Simulation summary

Zn2Cd2Mg3O7 (Cm); GW (G0W0@r²SCAN); calculated widest gap near the Fermi level 2.251 eV; calculated gap between filled and empty levels 2.251 eV
NaMgSO4F (C2/c); r2SCAN; calculated widest gap near the Fermi level 6.772 eV; calculated gap between filled and empty levels 6.772 eV
PtSn2S2Se4 (P3m1), neutral sulfur vacancy (next to 3 Sn), 36-atom cell; N12-SX; calculated widest gap near the Fermi level 1.078 eV; calculated gap between filled and empty levels 1.078 eV
AlCsTe3 (P2_1/c); EV93; calculated widest gap near the Fermi level 1.711 eV; calculated gap between filled and empty levels 1.711 eV